Calculated properties

CaBiRhO6 (space group P-31c) / r2SCAN meta-GGA / B0 99 GPa
SrMg3(CO3)4 (space group R32, rhombohedral) / r2SCAN meta-GGA / B0 105 GPa